Calculated properties

When aluminum vacancy hopping in 211 MAX phase Cr2AlC (path: the easiest) is calculated with r²SCAN on a learned potential's paths, the migration barrier is 0.84 eV.
We ran r²SCAN with HSE06 band edges on O on As's site in BaMgAsF in P4/nmm and found that its E_ZPL (hole capture, initial charge 0) is 2.02 eV, its reorganisation energy λ for hole capture by a centre of charge 0 is 0.56 eV, its ⟨ħω⟩ (h⁺ capture, initial q = 0) is 33 meV, its lower bound on the HR factor for hole capture at charge 0 is 17.0, its classical energy barrier for hole capture by multiphonon emission at charge 0 is 0.96 eV and its vertical emission energy for radiative hole capture by the 0 state is 1.46 eV.
When the (100) surface of HfCoSi in Pnma (ending in half a plane of Hf over Co) is calculated with r2SCAN, the direction-averaged surface stress (tensile positive) is 2.1 N/m.
We ran r2SCAN on beta-NaFeO2-type CdGeN2 (100) (N termination above CdGe) and found that its theoretical surface electronic gap is 0.85 eV.
When the point defect v(O) in monoclinic RbTaO3 in No. 12 (Wyckoff position 4i (0.12, 0, 0.45), at the chemical potential limit that most favours the defect) is calculated with r²SCAN with HSE06 band edges, the defect formation energy at the valence band maximum (q = +2) is -6.24 eV, the defect formation energy at the valence band maximum (q = +1) is -2.51 eV and the defect formation energy at the valence band maximum (q = 0) is 1.55 eV.
When YPd2Ga3 (10-10) in No. 191 (Pd termination above 2 Ga and, on the other side, YGa termination above Pd) is calculated with r2SCAN, the surface energy γ̄ (mean of top and bottom surfaces) is 1.23 J/m² and the mean tensile surface stress averaged over in-plane directions is 1.1 N/m.
When the point defect Mg(Ga) in Sr3GaN3 in No. 176 (in the growth environment that most promotes this defect) is calculated with r²SCAN with HSE06 band edges, the defect formation energy at the valence band maximum (q = +3) is 0.74 eV, the defect formation energy at the valence band maximum (q = +2) is 1.26 eV, the defect formation energy at the valence band maximum (q = +1) is 2.22 eV, the defect formation energy at the valence band maximum (q = 0) is 1.71 eV and the defect formation energy at the valence band maximum (q = -1) is 2.37 eV.
When vanadium (V, which isn't a vacancy) on Si's site next to a vacancy of C in 4H-SiC in P63mc is calculated with HSE06, the charge-state transition level (-/2-) referenced to the VBM is 2.54 eV and the charge-state transition level (-/2-) under the CBM is 0.60 eV.
We ran r²SCAN+rVV10 on a (100)-oriented surface of emplectite (BiCuS2) (S termination above S and Bi2Cu2, from the bulk band edges) and found that its E_vac − E_CBM is 3.46 eV.
When the point defect Li(Ca) in double perovskite Ca3WO6 (Wyck. 2a, frac. coords. 0 0 0) is calculated with r²SCAN with HSE06 band edges (remark: further charges may be stable), the unpaired-electron count n_unp at a net charge of +3 is 0.00, the unpaired-electron count n_unp at a net charge of 0 is 1 and the unpaired-electron count n_unp at a net charge of -1 is 0.00.
We ran r2SCAN on the (010) surface of Ba2Pd5Ge4 in Cmce (ending in Pd over Ba) and found that its shift of the outer Pd atoms toward the vacuum, relative to the slab midplane is -0.22 Å.
When L21 Ru2CrSn (100) (2 Ru termination above CrSn) is calculated with r2SCAN, the WF is 3.90 eV.